Formula; Space group; System; Functional; Surface energy σ [J/m^2]
Mg5O4Te; No. 5; (150) slab; DFT (r2SCAN); 0.3